| formula | case | functional | remark | change in vacuum level on adsorption (after minus before) [eV] |
|---|---|---|---|---|
| amorphous Al2O3 with 7.2 OH groups/nm² | intact adsorbed WOCl4, adsorption density 0.90 nm⁻² | r²SCAN on r²SCAN+rVV10 geometries | one small patch, and a learned potential made the glass; the surface is metastable, as it has a lower form; a bond of the surface opens | 0.76 |
| surface-hydroxylated m-HfO2(-111) (2.3 OH_t and 2.3 OH_br per nm²) | intact adsorbed trimethyl(pyrrolidino)silane, adsorption density 0.76 nm⁻² | r²SCAN on r²SCAN+rVV10 geometries | - | -0.65 |
| α-cristobalite SiO2(101) surface with 2.4 OSi(CH3)3 and 2.4 OH groups per nm² | reacted NF3 (split into CH3F2N (with CH3 from the slab, with no bond to the surface) and F (on Si)), adsorption density 0.61 nm⁻² | r²SCAN on r²SCAN+rVV10 geometries | one of several forms of this termination; other products may be lower | 0.51 |